SiO2/4H-SiC(1-100), interstitial H (charge +1; 1.3 Å into the amorphous SiO2 from the interface; nearest its centre are H at 0.0 Å, O at 1.0 Å and O at 1.5 Å) in a stack
functional: PBEsol on HSE06 geometries
remark: atoms' shifts narrowly missed their lab check; one small model of the interface
initial-state Si 2p binding-energy shift caused by the defect (one atom 2.7 Å from the defect's centre): 0.93 eV
initial-state O 1s binding-energy shift caused by the defect (one atom 2.7 Å from the defect's centre): 0.72 eV
initial-state O 1s binding-energy shift caused by the defect (mean over 2 atoms 3.1 Å from the defect's centre): 0.73 eV
initial-state C 1s binding-energy shift caused by the defect (one atom 3.3 Å from the defect's centre): 0.61 eV
initial-state O 1s binding-energy shift caused by the defect (one atom 3.3 Å from the defect's centre, the lower in value of 2 sorts there): 0.45 eV
initial-state O 1s binding-energy shift caused by the defect (one atom 3.3 Å from the defect's centre, the higher in value of 2 sorts there): 0.51 eV